DFT results

r2SCAN molecular dynamics run on bare monoclinic HfO2(-111), one impact of a neutral 25 eV F atom, incident along the normal, on a line that passes 0.80 Å from O 1.2 Å below the top and 1.59 Å from Hf 1.2 Å below the top, slab at 0 K, depths below the host's highest atom, negative above it (remark: one trajectory, not a mean) finished: distance from the projectile to its nearest atom (at 22.1 fs) = 1.34 Å, distance from the projectile to its nearest atom (at 29.5 fs) = 1.83 Å, distance from the projectile to its nearest atom (at 52 fs) = 2.28 Å, distance from the projectile to its nearest atom (at 120.3 fs) = 1.87 Å, distance from the projectile to its nearest atom (at 194.5 fs) = 2.10 Å, distance from the projectile to its nearest atom (at 276.8 fs) = 2.13 Å
r2SCAN molecular dynamics run on Si(100)-(2×1), with one Cl on each dimer atom, after 3.4 exchanges per nm² of Cl for F, one impact of a neutral 25 eV Ar atom, incident along the normal, on a line that passes 1.55 Å from F 1.5 Å above the top and 1.89 Å from Si at the top, slab at 0 K, depths below the host's highest atom, negative above it (remark: one trajectory, not a mean) finished: distance from the projectile to its nearest atom (at 482.5 fs) = 3.46 Å
r2SCAN molecular dynamics run on free-standing single-layer hexagonal BN, one impact of a neutral 50 eV Ar atom, incident at 75° from the normal, on a line that passes 1.75 Å from N at the top and 1.78 Å from B at the top, slab at 0 K, depths below the host's highest atom, negative above it (remark: one trajectory, not a mean) finished: distance from the projectile to its nearest atom (at 108.9 fs) = 3.70 Å
r2SCAN molecular dynamics run on amorphous SiO2 with 1.4 free OH per nm², one impact of a neutral 5 eV Cl atom, incident along the normal, on a line that passes 0.34 Å from O 0.6 Å below the top and 1.46 Å from Si 1.2 Å below the top, slab at 0 K, depths below the host's highest atom, negative above it (remark: one trajectory, not a mean; a learned potential made the glass) finished: distance from the projectile to its nearest atom (at 1.3 fs) = 3.34 Å, distance from the projectile to its nearest atom (at 13.3 fs) = 2.71 Å, distance from the projectile to its nearest atom (at 25.3 fs) = 2.09 Å, distance from the projectile to its nearest atom (at 35.8 fs) = 1.82 Å, distance from the projectile to its nearest atom (at 41.8 fs) = 1.92 Å, distance from the projectile to its nearest atom (at 71.8 fs) = 1.93 Å